Simulation summary

Q: What does r2SCAN+rVV10, for the best-conducting or the mean polarisation give for K₂HfTe₂Cl in P-3m1, no. 164 (remark: above a zero of ε1 at 1.24 eV that is too damped to count)?
A: The lowest plasmon energy for the most conductive or the average polarisation is 10.03 eV.

Task: estimate the r²SCAN result for the (11-20) surface of KSr3Ta4O12 in P-6m2.
Answer: surface energy γ 0.85 J/m2

Task: estimate the r²SCAN result for the (20-1) face of Ca₃V₂O₈ in C2/m, no. 12.
Answer: surface energy γ 0.70 J/m2

Q: What does r²SCAN give for SrCu9Zn4 in I4/mcm?
A: The r2SCAN electron-phonon resistivity at 300 K in the lowest-resistivity direction is 8.18 μΩ·cm, the ratio of the largest to the smallest principal resistivity calculated with r2SCAN is 1.56, the ρ_ph(77 K) from Ziman's formula with r2SCAN is 1.88 μΩ·cm, the r2SCAN relative temperature coefficient of the electron-phonon resistivity, d(ln ρ)/dT, at 300 K is 0.354 % per K, the τ_Drude (300 K, r2SCAN) is 14.5 fs and the Drude plasma frequency calculated with r2SCAN is 5.60 eV.